Computed values

cubic KBr(100)/anti-Ruddlesden–Popper Ca4Bi2O(001) by r2SCAN+rVV10 → work per unit area to separate the interface into two free surfaces 0.609 J/m2, minimum atom–atom distance between film and substrate 3.04 Å, interfacial dipole -1.45 eV
Fm-3m BaTe(100) on P21/c Ba3As14(001) by r2SCAN+rVV10 with HSE06 band edges → valence band offset of BaTe with respect to Ba3As14 1.24 eV, conduction band offset of BaTe with respect to Ba3As14 1.52 eV
V(110) on MgF2(101) (rutile structure) by r2SCAN+rVV10 with HSE06 band edges → Schottky barrier to the conduction band 2.82 eV
cubic TaIr3(110)/cubic BAs(110) by r2SCAN+rVV10 (remark: this method failed a lab check: work of separation) → work per unit area to separate the interface into two free surfaces 3.93 J/m2
Fm-3m PbSe(100) on Fm-3m LaP(100) by r2SCAN+rVV10 with HSE06 band edges → valence band offset of PbSe with respect to LaP 0.456 eV, conduction band offset of PbSe with respect to LaP 0.692 eV
MgHf3N [No. 221], (221) slab by r2SCAN → specific surface energy 2.0 J/m2
cubic HfO2(110)/rhombohedral GeTe(11-20) by r2SCAN+rVV10 → work per unit area to separate the interface into two free surfaces 0.749 J/m2, minimum atom–atom distance between film and substrate 1.87 Å, interfacial dipole -2.38 eV
Ca8TeS7 [No. 225] by r2SCAN → enthalpy of formation -2.4 eV/atom
Pnma PdGe(111) on Fm-3m HfN(100) by r2SCAN+rVV10 → work per unit area to separate the interface into two free surfaces 2.27 J/m2, minimum atom–atom distance between film and substrate 2.15 Å, contact potential difference Φ(PdGe) − Φ(HfN) 2.35 eV
cubic ScPt3(100)/cubic AlSb(100) by r2SCAN+rVV10 → minimum atom–atom distance between film and substrate 2.41 Å, interfacial dipole -0.167 eV
rutile RuO2(100)/rhombohedral LaAlO3(10-14) by r2SCAN+rVV10 (remark: this method failed a lab check: work of separation) → work per unit area to separate the interface into two free surfaces 2.44 J/m2
cubic TiN(100)/orthorhombic AuSn4(010) by r2SCAN+rVV10 → work per unit area to separate the interface into two free surfaces 0.996 J/m2, minimum atom–atom distance between film and substrate 2.86 Å, contact potential difference Φ(TiN) − Φ(AuSn4) -1.53 eV
cubic ZnS(111)A/ε-GaSe(0001) by r2SCAN+rVV10 with HSE06 band edges → valence band offset of ZnS with respect to GaSe 0.105 eV, conduction band offset of ZnS with respect to GaSe 1.73 eV
C dissolved in Cu at 550 K by r2SCAN → intergranular segregation free energy -0.763 eV, E_seg at the most stable site -0.960 eV, volume change per solute atom 9.58 Å³
Fm-3m GeTe(110) on I41/amd ZrSiO4(100) by r2SCAN+rVV10 → work per unit area to separate the interface into two free surfaces 0.697 J/m2, minimum atom–atom distance between film and substrate 2.03 Å, interfacial dipole 0.133 eV
fcc Au(100)/α-Ta(100) by r2SCAN+rVV10 → work per unit area to separate the interface into two free surfaces 4.28 J/m2, minimum atom–atom distance between film and substrate 2.77 Å, contact potential difference Φ(Au) − Φ(Ta) 1.23 eV
fcc Cu(100)/hexagonal BeO(10-10) by r2SCAN+rVV10 → minimum atom–atom distance between film and substrate 2.13 Å, interfacial dipole 0.677 eV
cubic BaSe(100)/tetragonal Sr4P2O(001) by r2SCAN+rVV10 with HSE06 band edges → valence band offset of BaSe with respect to Sr4P2O -0.785 eV, conduction band offset of BaSe with respect to Sr4P2O -0.0233 eV
NiTa2N3 [No. 193] by r2SCAN → incompressibility 313 GPa
cubic Fe(100)/tetragonal ZnF2(110) by r2SCAN+rVV10 (remark: this method failed a lab check: work of separation) → work per unit area to separate the interface into two free surfaces 1.10 J/m2
Fm-3m LiBr(100) on Cmce Bi2TeO6(010) by r2SCAN+rVV10 with HSE06 band edges → valence band offset of LiBr with respect to Bi2TeO6 0.415 eV, conduction band offset of LiBr with respect to Bi2TeO6 3.58 eV
cubic SrF2(110)/orthorhombic MgB7(010) by r2SCAN+rVV10 → work per unit area to separate the interface into two free surfaces 1.49 J/m2, minimum atom–atom distance between film and substrate 1.98 Å, interfacial dipole -2.12 eV
NdMg2Pt [No. 63] by r2SCAN → density ρ 7.09 g/cm3, energy relative to the most stable decomposition products -11 meV per atom, total DOS at the Fermi energy 0.56 per eV per atom
In4GaN5 [P21], (30-4) surface by r2SCAN → specific surface energy 1.6 J/m2
orthorhombic SnS(100)/hexagonal BeO(10-10) by r2SCAN+rVV10 → work per unit area to separate the interface into two free surfaces 0.432 J/m2, minimum atom–atom distance between film and substrate 2.86 Å, interfacial dipole 0.344 eV
zinc-blende BeTe(110)/cubic BaO(100) by r2SCAN+rVV10 → work per unit area to separate the interface into two free surfaces 0.249 J/m2, minimum atom–atom distance between film and substrate 3.70 Å, interfacial dipole 0.339 eV
Ta3GeC2 [No. 194] by r2SCAN → strain ε of the best symmetry-retaining coincidence lattice with 4H-SiC(0001) 2.2 %, smallest commensurate supercell area on 4H-SiC(0001) with strain ≤ 2% 107 Å², strain ε of the best simple, symmetry-retaining epitaxial fit to 4H-SiC(0001) 2.2 %, misfit strain for the best simple match to 4H-SiC(0001) 2.2 %
cubic LiBr(100)/cubic CuCl(110), fit 2 by r2SCAN+rVV10 → work per unit area to separate the interface into two free surfaces 0.144 J/m2, minimum atom–atom distance between film and substrate 2.99 Å, interfacial dipole -0.173 eV
I4/mmm In(101) on Pm-3m SrTiO3(100) by r2SCAN+rVV10 → minimum atom–atom distance between film and substrate 2.34 Å, interfacial dipole 2.34 eV
rutile IrO2(100)/cubic Li2Te(111), fit 3 by r2SCAN+rVV10 (remark: this method failed a lab check: work of separation) → work per unit area to separate the interface into two free surfaces 1.81 J/m2
L12 ThRh3(100)/cubic CaS(100) stack by r2SCAN+rVV10 with HSE06 band edges (remark: this method failed a lab check: a barrier's change between two metals on one substrate) → Schottky barrier to the conduction band 0.320 eV, Schottky barrier to the valence band 3.08 eV
cubic ScF3(110)/palmierite-type Ba3V2O8(01-12) by r2SCAN+rVV10 with HSE06 band edges → valence band offset of ScF3 with respect to Ba3V2O8 -3.80 eV, conduction band offset of ScF3 with respect to Ba3V2O8 -0.346 eV